DFT results

We ran vdW-DF-C09 on ZnSn<sub>3</sub>O<sub>4</sub> (Pmm2) (remark: without LO-TO splitting) and found that its top zone-centre optical mode is 542 cm⁻¹. When ordered Si<sub>0.5</sub>Sn<sub>0.5</sub> (P3m1) (biaxial ε<sub>∥</sub> = +2.4%, (10-10) plane) is calculated with DFT-PBEsol, the atomic volume is 27.6 A^3/atom. When CoPdAg<sub>2</sub>In (P3m1) ((0001)-plane biaxial strain: +2.4%, cell clamped out of plane) is calculated with TASK, the total magnetic moment per atom is 0.45 μB/atom. When In<sub>2</sub>B<sub>3</sub>Sb<sub>5</sub> (R3m) is calculated with DFT-r2SCAN (remark: doubtful), the DOS within ~0.2 eV of E<sub>F</sub> is 0.397 states/eV per atom. We ran DFT-PBEsol on GaAlB<sub>2</sub>N<sub>4</sub> (R3m) and found that its minimum optical phonon frequency ω<sub>min</sub> at the Γ point (imaginary modes negative) is 120.7 cm⁻¹, its ε<sub>∞</sub> (isotropic average) is 5.122, its average lattice thermal conductivity at 300 K is 29.27 W m⁻¹ K⁻¹, its κ<sub>L</sub> (⊥ c, 300 K) is 34.59 W m⁻¹ K⁻¹, its isotopically pure lattice thermal conductivity κ<sub>pure</sub> at 300 K, averaged over x, y and z is 30.24 W m⁻¹ K⁻¹ and its zero-frequency electronic refractive index (directional average) is 2.263. When AgInSn (Cm) is calculated with DFT-HSE06, the calculated energy gap is 0.00 eV. We ran r²SCAN0 on FrGaO<sub>2</sub> (I-42d) (in the unit cell of FrInO<sub>2</sub>) (remark: doubtful) and found that its calculated energy gap is 4.46 eV. When AgInTe<sub>2</sub> (I-42d) ((100)-plane biaxial strain: -2.4%, cell clamped out of plane) is calculated with DFT-r2SCAN, the minimum optical phonon frequency ω<sub>min</sub> at the Γ point (imaginary modes negative) is 20.62 cm⁻¹. We ran DFT-r2SCAN on PbCl2-type CaF<sub>2</sub> and found that its Debye temperature from elastic wave velocities is 464.4 K. In experiments on CaF2 (Fm-3m), the Debye temperature is 470 K (calorimetric, Debye fit near T = 0.3 theta). When Ti<sub>2</sub>V<sub>2</sub>W<sub>3</sub> (R-3m) is calculated with DFT-r2SCAN, the DOS within ~0.2 eV of E<sub>F</sub> is 1.340 states/eV per atom. We ran r²SCAN-L on GeSn2C3 (P3m1) and found that its E<sub>form</sub> is 0.63 eV atom⁻¹. When zinc blende CuI (at a pressure of 0.5 GPa) is calculated with DFT-PBEsol, the modulus of rigidity (Hill average) is 16.56 GPa, the aggregate Young's modulus Y (VRH) is 45.02 GPa, the elastic tensor component C<sub>11</sub> is 66.00 GPa, the elastic tensor component C<sub>12</sub> is 46.90 GPa and the elastic tensor component C<sub>44</sub> is 23.95 GPa. As measured, CuI (sphalerite, F-43m) at ambient pressure has a C11 of 45.1 GPa, a C12 of 30.7 GPa and a C44 of 18.2 GPa. We ran HSE06@PBE on LiZnSb (F-43m) and found that its calculated smallest valence-to-conduction band gap at the same k-point is 1.550 eV. When Ce<sub>3</sub>CrN (Pm-3m) is calculated with DFT-r2SCAN (remark: doubtful; without LO-TO splitting), the top zone-centre optical mode is 319 cm⁻¹. We ran DFT-r2SCAN on ordered AgTe<sub>0.25</sub>S<sub>1.75</sub> (P1) (biaxial ε<sub>∥</sub> = +3.6%, (001) plane) and found that its strain energy per atom is 8.851 meV/atom and its mean biaxial stress (tension positive) is 1.572 GPa. We ran DFT-r2SCAN on Mn<sub>2</sub>Fe<sub>7</sub> (P-31m) (remark: not the ground state; doubtful: the cells may be in different spin or electronic states, so their differences needn't come from the stated change; without LO-TO splitting) and found that its top zone-centre optical mode is 291 cm⁻¹. We ran r²SCAN+D3(BJ) on ordered Zr<sub>0.5</sub>Ti<sub>0.5</sub>Se<sub>3</sub> (Pm) and found that its density is 5.578 g/cm³, its ⟨d<sub>NN</sub>⟩ is 2.497 Å, its length of lattice vector a is 5.374 Å, its unit-cell parameter b is 3.656 Å, its c lattice constant is 9.368 Å and its cell angle beta (conventional cell) is 97.54 degrees. When Ba<sub>2</sub>AgAu<sub>4</sub>Sb<sub>3</sub> (P-4m2) is calculated with DFT-PBEsol, the atomic volume is 25.1 A^3/atom. When antiperovskite Sr3SnO (Pm-3m) (+2.4% biaxial strain in the (001) plane) is calculated with MACE-MPA-0 (machine-learned potential), the minimum optical phonon frequency ω<sub>min</sub> at the Γ point (imaginary modes negative) is 64.99 cm⁻¹. We ran DFT-HSE06 on Ta<sub>3</sub>VRh<sub>4</sub> (I4/mmm) and found that its calculated energy gap is 0.00 eV. When CSi<sub>2</sub> (I4<sub>1</sub>/amd) is calculated with SOGGA11, the atomic volume is 12.9 A^3/atom. We ran DFT-r2SCAN on PtAl<sub>4</sub> (I4/mmm) and found that its E<sub>form</sub> is -0.40 eV atom⁻¹. We ran DD-r²SCANH on ZrSe<sub>2</sub>I<sub>2</sub> (C2/m) (biaxial ε<sub>∥</sub> = +1%, (001) plane) and found that its calculated smallest valence-to-conduction band gap at the same k-point is 2.405 eV. We ran DFT-PBEsol on Ba₃AsBr₃ (Pm-3m) (remark: doubtful) and found that its ε<sub>∞</sub> (isotropic average) is 5.828 and its zero-frequency electronic refractive index (directional average) is 2.414.